Calculated properties

crystal	symmetry	case	method	remark	calculated band gap [eV]
Ca$_{2}$Pd$_{6}$Si	R$\bar{3}$m, no. 166	-	HISS	-	0.00
LuZnSn$_{2}$	-	(100) slab, about 8 Å thick, with Sc for the outermost Lu	LDA	-	0.00
TiSiO4	P-421m	(100) surface, 4.4 Å film	HSE12	-	5.57
Ti$_{3}$NbFe$_{2}$	P4/mmm, no. 123	(110) face, 8.3 Å film	MGGAC	-	0.00
Ti2VGe2	P4/mbm	(101) surface, 10.8 Å film	HSE	-	0.00
CaCuBi	F$\bar{4}$3m, no. 216	(110) face, 9.3 Å film	r²SCAN	doubtful: the gap is so narrow that the bands may be crossed or inverted	0.11
Zr$_{4}$SnPN$_{2}$	P$\bar{6}$m2, no. 187	(11$\bar{2}$0) face, 5.0 Å film	HSE	-	0.00
ZrIn2Al	I4/mmm	(100) surface, 4.1 Å film	r²SCAN	-	0.00
FrInO$_{2}$	I$\bar{4}$2d, no. 122	(110) face, 6.7 Å film	HSE	-	2.68
Zr$_{2}$ZnAl	I4/mmm, no. 139	(100) face, 10.7 Å film	HSE	-	0.00
ZrMnGe$_{2}$	P4/nmm, no. 129	(101) face, 10.4 Å film	r²SCAN	-	0.00
Ba2RhPdGa	P4/nmm	-	HSE12	-	0.00